First-principles data

When wurtzite ZnO is calculated with rev-vdW-DF2 (remark: has imaginary modes), the energy difference E(F-43m) − E(this phase) is 0.006 eV/atom.